PBEsol on HSE06 geometries predicts that Be on Si's site in 3C-SiC [F-43m] (3C polytype, charge -1, spin 1/2, about C3v symmetry, nucleus: Si with 4 C at 1.88 to 1.89 Å, 4.64 Å from the atom with the most spin, mean of 3 alike) (remark: the isotropic part lacks core polarization) has an isotropic ²⁹Si hyperfine coupling a of -1.53 MHz and an axial ²⁹Si hyperfine coupling b (A∥ = a + 2b) of -0.99 MHz. PBEsol on HSE06 geometries predicts that the Bi–Au complex (Bi_Si–Au_Si) in elemental silicon (charge -1, spin 1/2, about C1 symmetry, nucleus: Si with 4 Si at 2.36 to 2.37 Å, 5.93 Å from the atom with the most spin) (remark: the isotropic part lacks core polarization) has an isotropic ²⁹Si hyperfine coupling a of -12.5 MHz and an axial ²⁹Si hyperfine coupling b (A∥ = a + 2b) of -3.28 MHz. hybrid DFT (HSE06) predicts that the S–Ge complex (S_O–Ge_Si) in low quartz (silicon dioxide) (charge +1, spin 1/2, about C1 symmetry, nucleus: Si with 3 O at 1.58 to 1.59 Å and 1 S at 2.18 Å, 2.18 Å from the atom with the most spin) (remark: the isotropic part lacks core polarization) has an isotropic ²⁹Si hyperfine coupling a of 20.0 MHz and an axial ²⁹Si hyperfine coupling b (A∥ = a + 2b) of 0.49 MHz. r2SCAN on HSE06 geometries gives the N–N complex (N_O–N_O) in sinoite (disilicon dinitride oxide) (charge +1, spin 1/2, about Cs symmetry, nucleus: Si with 4 N at 1.69 to 1.84 Å, 2.7 Å from the atom with the most spin, mean of 2 alike) (remark: the isotropic part lacks core polarization) an isotropic ²⁹Si hyperfine coupling a of 13.9 MHz and an axial ²⁹Si hyperfine coupling b (A∥ = a + 2b) of -0.91 MHz.